Si(111)-(2×2) adatom/rest-atom model + 7.8 HF/nm² (adsorbed on the bare surface), removal of one surface atom as SiF2(g), cell area 1.53 nm² by HSE06//r2SCAN+rVV10 (remark: not checked against measurements; a rebuilt layer, which a real surface needn't reach; an upper bound) → removal energy at the easiest site found, with any ligands taken from the surface 1.26 eV
P replacing Ni at the coincidence interface joining the Si-terminated (111) face of NiSi2 to the Ti-terminated (111) face of TiN, one solute per 0.88 nm² of interface, lattice-matched at 7:12 surface cells with a 10.9° twist, mismatch strain of -2.8% and -2.8% taken up by TiN by RPBE (remark: not checked against measurements; an idealized interface, with no sites tried inside the TiN) → solute segregation energy to the energetically preferred site from a substitutional site in bulk NiSi2 (negative if bound) -1.50 eV
TiN [Fm-3m], unsupported 1.06-nm-thick nanosheet with (100) faces, made, 5-atomic-layer slab, ordered Cl adsorption on the top side at a coverage of 5.6 × 10¹⁴ atoms/cm², conduction along [011] at 300 K by r2SCAN (remark: not checked against measurements) → conductance per unit width in the ballistic limit (Fermi energy shifted by -0.2 eV) 13.1 G₀/nm, conductance per unit width in the ballistic limit (Fermi energy shifted by -0.1 eV) 13.9 G₀/nm, conductance per unit width in the ballistic limit (Fermi energy shifted by +0.1 eV) 16.1 G₀/nm, conductance per unit width in the ballistic limit (Fermi energy shifted by +0.2 eV) 16.5 G₀/nm
baddeleyite-type HfO2, substitutional C impurity at the O site neighboring a substitutional Zr impurity at the Hf site (C_O–Zr_Hf), charge +1, spin 1/2, on the O site with 3 Hf at a mean 2.08 Å, about C1 symmetry, nucleus: Hf with 7 O at 2.04 to 2.24 Å, 3.14 Å from the atom with the most spin by DD-PBE0 on HSE06 geometries → site spin magnetisation (Voronoi-cell integration) 0.010 electrons
hydroxylated bixbyite In2O3(111) (3.4 bridging OH nm⁻²), reaction OH* + H2O2 → OOH* + H2O (surface group's replacement), surface supercell of 1.78 nm² by transition-state theory on rev-vdW-DF2//r2SCAN+rVV10 (remark: not checked against measurements; a higher saddle may lie on the way; the barrier may be largely the molecule's release from another site; the products lie above the transition state; the saddle may be that of another motion) → base-10 logarithm of the rate constant (s⁻¹) at 100 °C, with the adsorbed state as the initial state 7.9, base-10 logarithm of the rate constant (s⁻¹) at 200 °C, with the adsorbed state as the initial state 9.1, base-10 logarithm of the rate constant (s⁻¹) at 300 °C, with the adsorbed state as the initial state 9.8, base-10 logarithm of the rate constant (s⁻¹) at 400 °C, with the adsorbed state as the initial state 10.4
zinc-blende GeSi [F-43m], Au on Si's site, ordered model, charge +1, no free-carrier scattering, 1e20 defects/cm³ by HSE06 (partly with r2SCAN force constants) + T-matrix and Boltzmann transport (remark: the same calculation in r2SCAN missed its lab check on dopants that give free carriers; rough, as its electronic state depends on the k-points; the real, disordered material conducts heat much less well; rough, as an atom is too loosely held to be harmonic; the force constants are rough) → κph at T = 200 K 18.5 W/mK, κph at T = 400 K 15.8 W/mK, κph at T = 600 K 13.7 W/mK
sapphire (Al2O3), substitutional C impurity at the O site neighboring a substitutional C impurity at the O site (C_O–C_O), charge +1, spin 1/2, about C1 symmetry, nucleus: Al with 5 O at 1.84 to 2.02 Å and 1 C at 2.10 Å, 3.0 Å from the atom with the most spin by DD-PBE0 on HSE06 geometries (remark: the isotropic part lacks core polarization) → a_iso(²⁷Al) 162 MHz, axial part b of the aluminum-27 hyperfine interaction (A∥ = A_iso + 2b) 11.4 MHz
polar Pca2₁ phase of HfO2 with 3.12 cat.% Ba and 3.12 cat.% W, stress-free, one Hf30BaWO64 SQS, monodomain, 1 = long axis, 3 = polarization direction with fluorite as the nonpolar reference by r2SCAN (remark: not checked against measurements) → e33 -1.64 C m⁻², e31 -2.93 C m⁻², e32 -1.64 C m⁻², e15 -0.41 C m⁻², e24 0.67 C m⁻²
c-BN, substitutional Ti impurity at the B site (Ti_B), net magnetization 1 μB (q = 0), 2 μB (q = -1) by HISS (remark: such barriers missed their lab check, and real ones can be far lower) → classical barrier to electron trapping by the defect in charge state 0, from configuration-coordinate curves 0.06 eV, Marcus-theory energy barrier to electron capture, initial charge 0 0.06 eV
second transition state in the aqueous oxidation of the Ge-Ge bond of Ge(OH)3-GeH3 (a cluster model of germanium) by H2O2 with HCl, 3 further explicit waters, etchant at 1 mol/L, its parts already together, multistep oxidation; at this point: 2 Ge-O bonds form, Ge-Cl breaks and O-O breaks by B3LYP-D4/C-PCM → Ge–Ge distance to the leaving group 4.420 Å, imaginary frequency magnitude 501 cm-1, r(Ge–O, forming) 2.315 Å, angle of the bond being formed to the leaving-group bond 40 °
reaction ZrCpCl3(g) + Si2Cl6(g) + 7 H2(g) → ZrSi2(s) + 5/2 C2H4(g) + 9 HCl(g) by r2SCAN+rVV10//rev-vdW-DF2 (remark: this method missed its lab check, putting depositions too far uphill) → ΔEel for the reaction 8.28 eV, reaction free energy at 200 °C with each gas at 1 bar 6.44 eV, reaction free energy at 300 °C with each gas at 1 bar 6.00 eV, reaction free energy at 400 °C with each gas at 1 bar 5.57 eV
reactant complex of the gas-phase oxidative addition Ru(cod)(CO)2 + CH3OH → RuH(CH3O)(cod)(CO)2, singlet; cod: 1,5-cyclooctadiene by ωB97X-D3(BJ) → O-H bond length (bond that breaks during the reaction) 0.96 Å, Mayer bond order of the O–H bond broken in the reaction 0.95, r_Ru–O (bond formed during the reaction) 2.37 Å, Mayer bond order of the Ru–O bond formed in the reaction 0.21, r_Ru–H (bond formed during the reaction) 2.79 Å, Mayer bond order of the Ru–H bond formed in the reaction 0.00
(110) surface of molybdenum, initially bare, with 10.7 fluorine atoms added per square nanometer, recoil ejection of F from the surface, outermost surface F, 2-fold coordinated to Mo, kicked straight out along the normal, lateral cell area 0.84 nm², 0 K by r2SCAN molecular dynamics (remark: this method missed its lab check on differences between elements' cohesive energies) → critical recoil energy 5.36 eV, ratio of the threshold recoil energy Tth to the fixed-atom removal energy E_rem 1.03
B3 AlAs, substitutional Be impurity at the Al site neighboring a substitutional Te impurity at the As site (Be_Al–Te_As), charge 0, atom: Al with 3 As at 2.44 Å and 1 Te at 2.67 Å, 2.7 Å from the defect by HSE06 ΔSCF on r2SCAN geometries (remark: such values missed their lab check, which had only other elements; one k-point can split like atoms by about 0.3 eV) → Al 2p core-electron binding energy shift (ΔCEBE) relative to the pristine lattice 0.25 eV
2H-CdS (P6₃mc) with I substituting for 2.78% of the S, 5.5×10²⁰ cm⁻³, ordered neutral dopants, lattice constants fixed at pristine r2SCAN+rVV10 values by r2SCAN (remark: not checked against measurements) → spin-orbit correction to the Fermi energy measured from the conduction band minimum of the undoped host with rigid bands at the same electron density 0.000 eV
Ti(N(CH3)2)2Cl2 adsorbed on Si-terminated C49-TiSi2(021) (axes a < c < b) by detailed balance with unit sticking on r2SCAN+rVV10//rev-vdW-DF2 (remark: the same calculation in rev-vdW-DF2 missed its lab check on binding energies; some starts fell apart, so it may be short-lived) → log10 k_des (s⁻¹) at 200 °C 1.8, log10 k_des (s⁻¹) at 300 °C 5.1, log10 k_des (s⁻¹) at 400 °C 7.4
hexagonal La2O3 [P-3m1], substitutional Al impurity at the La site neighboring a substitutional Y impurity at the La site (Al_La–Y_La), charge 0, C1 but nearly Cs symmetry, local vibrational mode: the 3rd highest of 4 by r2SCAN (remark: its lab check passed, but had no case like this) → harmonic wavenumber ν̃ 654 cm-1
the reaction CHCCCHCCHO* + O* → CHCCCHCCO* + OH* on Ir(100) by harmonic transition-state theory on RPBE//rev-vdW-DF2 (remark: close to its periodic image, so may depend on the cell's size) → log10 k_fwd (s⁻¹ per site, unit coverages) at 200 °C 1.0, log10 k_fwd (s⁻¹ per site, unit coverages) at 300 °C 3.3, log10 k_fwd (s⁻¹ per site, unit coverages) at 400 °C 4.9, log10 of the backward rate constant in site⁻¹ s⁻¹ at 300 °C and unit coverages -1.1
amorphous SiO2 surface with OH at an areal density of 4.1 nm⁻², F atom (in F3Nb; bonded to Nb; one of 3 alike) of the adsorbed product of the step O-H* + O-NbF4* → (O)2NbF3* + HF (earlier: NbF5 monomer binds at O-H and loses F as HF), areal coverage of 0.69 per square nanometer by r2SCAN ΔSCF on r2SCAN+rVV10 geometries (remark: its lab check passed, but had no case like this; one small patch, and a learned potential made the glass; the surface is metastable, as it has a lower form; the product may have lower forms) → F 1s binding energy (referenced to the vacuum level of the adsorbate-free surface, calibrated to one measured line) 691.09 eV
non-crystalline Ga-Zn oxide of metal composition Ga:Zn = 2:1, Zn atom (bonded to 3 O; to 4 O without the defect; 2.42 Å from the defect) at interstitial H (charge -1; as a hydroxyl; nearest metals Ga at 2.3 Å, Zn at 2.4 Å, Ga at 2.5 Å, Ga at 2.5 Å and Zn at 2.7 Å) by r2SCAN (remark: such values missed their lab check; a learned potential made the glass; metals trap two of the electrons; includes a lasting rearrangement of the glass) → electric quadrupole interaction constant C_Q(⁶⁷Zn) -20.7 MHz, asymmetry parameter of the nuclear quadrupole interaction 0.82
clean Ru(0001), C atom (bonded to 2 H and 2 C, and to Ru of the surface) of intact adsorbed CpH, areal coverage of 0.99 per square nanometer by PBEsol ΔSCF on r2SCAN+rVV10 geometries (remark: its lab check passed, but had no case like this) → C 1s core-level binding energy (CLBE, Fermi-level reference, aligned to one measured peak) 284.80 eV
an O vacancy near the interface of ZrO2/SiO2 on Si(001), 1.8 Å into the amorphous ZrO2 from interface 3, the second interface of SiO2 with ZrO2, at a site bonded to 3 Zr by HISS (remark: one site in one model; a lower structure may be missing; the same calculation in HSE06 missed its lab check) → effective correlation energy U_eff at charge state +1 0.31 eV
amorphous In-Ga oxide (In:Ga = 1:2), O atom (bonded to 3 Ga; 3.01 Å from the defect) at an O vacancy holding two H (charge +2; as one H on metal and a hydroxyl; the missing O was bonded to 1 In and 2 Ga; nearest metals Ga at 1.9 Å, In at 2.2 Å, Ga at 2.5 Å, Ga at 2.8 Å and Ga at 3.6 Å) by r2SCAN (remark: such values missed their lab check; a learned potential made the glass) → ¹⁷O NMR quadrupolar coupling parameter C_Q 5.87 MHz, asymmetry parameter of the nuclear quadrupole interaction 0.19
fluorosilicate glass (SiOF) with 7% F (modelled as Si36F8O68), reaction Si-O + H2S → Si-SH + H-O of one molecule with one Si-O bond, at one 1.63 Å bond picked for a low product, with the attacked Si bonded to 4 O, and the leaving O to 2 Si at an angle of 128° to the bond by r2SCAN+rVV10 (remark: the glass is a bond-switching model; rough, as the saddle's unstable mode wasn't resolved) → ZPE(TS) − ZPE(free gas) − ZPE(empty glass) 0.14 eV